Calculated properties

| Crystal | Space group | Functional | Result |
|---|---|---|---|
| Nb₅Ba₂O₉ | #123 | r²SCAN | percent change in lattice parameter a per 1% change in volume 0.29; percent change in lattice parameter c per 1% change in volume 0.41 |
| Bi₂P₄O₁₃ | #15 | r²SCAN | percent change in lattice parameter a per 1% change in volume 0.33; axial strain ε_b (%) at a volume strain of 1% 0.32; percent change in lattice parameter c per 1% change in volume 0.26 |
| Nb₄SrO₁₁ | #182 | r²SCAN | percent change in lattice parameter a per 1% change in volume 0.39; percent change in lattice parameter c per 1% change in volume 0.22 |
| NbAlCa₂O₆ | #14 | r²SCAN | percent change in lattice parameter a per 1% change in volume 0.32; axial strain ε_b (%) at a volume strain of 1% 0.34; percent change in lattice parameter c per 1% change in volume 0.34 |
| Ca3MoO6 | R-3 | r²SCAN | percent change in lattice parameter a per 1% change in volume 0.30; percent change in lattice parameter c per 1% change in volume 0.41 |
| Sc₅Sb₄S | #139 | r²SCAN | percent change in lattice parameter a per 1% change in volume 0.33; percent change in lattice parameter c per 1% change in volume 0.33 |
| GaHg₂CuS₄ | #82 | r²SCAN | percent change in lattice parameter a per 1% change in volume 0.30; percent change in lattice parameter c per 1% change in volume 0.39 |
| In₂S₃ (indium sulfide) | #36 | r2SCAN+rVV10 | percent change in lattice parameter a per 1% change in volume 0.10; axial strain ε_b (%) at a volume strain of 1% 0.74; percent change in lattice parameter c per 1% change in volume 0.16 |